ErSF [P4/nmm, tetragonal] | HSE (remark: not the ground state) | density of states within about 0.2 eV of the Fermi level 1.068 states/eV per atom | spin polarisation near the Fermi level -96.65 % | largest spin moment on one atom 2.856 μB
Mg-Hf-Pt-Pd compound MgHfPtPd [F-43m, cubic], (110) slab, film thickness 4.6 Å | r²SCAN | density of states within about 0.2 eV of the Fermi level 0.613 states/eV per atom
Au-Cu-In compound AuCu2In4, (100)-oriented film, ~11 Å thick, indexed on the ordered crystal's axes, outermost In replaced by Ag | vdW-DF2 (remark: doubtful) | density of states within about 0.2 eV of the Fermi level 0.428 states/eV per atom
Nb2CuSi2 (niobium copper silicide) [Immm, orthorhombic], (100) slab, film thickness 3.7 Å | WC | density of states within about 0.2 eV of the Fermi level 1.123 states/eV per atom
Mn-Ni-Ga compound MnNi3Ga, (110)-oriented film, ~8 Å thick, indexed on the ordered crystal's axes, outermost Ni replaced by Au | GGA-PBEsol | density of states within about 0.2 eV of the Fermi level 0.680 states/eV per atom | spin polarisation near the Fermi level -8.69 % | largest spin moment on one atom 3.496 μB
Pu2Pt2In [P4/mbm], (100) surface, 3.8 Å film | optB86b-vdW (remark: not the ground state) | density of states within about 0.2 eV of the Fermi level 3.635 states/eV per atom | spin polarisation near the Fermi level 89.21 % | largest spin moment on one atom 5.359 μB
tetratantalum hafnium pentacarbide (HfTa4C5) [I4/m, tetragonal], (110) slab, film thickness 10.0 Å | LDA | density of states within about 0.2 eV of the Fermi level 0.356 states/eV per atom
Au-Cu compound AuCu2 [I41/amd, tetragonal], (001) slab, film thickness 17.2 Å | HISS (remark: doubtful) | density of states within about 0.2 eV of the Fermi level 0.278 states/eV per atom
Fe-Pd-Ag compound Fe2Pd8Ag [C2/m, monoclinic], (100) slab, film thickness 13.2 Å | GGA-PBEsol | density of states within about 0.2 eV of the Fermi level 0.784 states/eV per atom | spin polarisation near the Fermi level -38.27 %
Sr-Mg-La compound Sr4Mg5La [P4/mmm, tetragonal] | HSE12s | density of states within about 0.2 eV of the Fermi level 0.871 states/eV per atom
Ti3Zn2O (titanium zinc oxide) [P4132, cubic], (001) slab, film thickness 5.1 Å | HSE | density of states within about 0.2 eV of the Fermi level 0.556 states/eV per atom
Ru-Rh-Ga compound RuRh2Ga3 [P-3m1, trigonal], (10-10) slab, film thickness 11.0 Å | HSEsol | density of states within about 0.2 eV of the Fermi level 0.325 states/eV per atom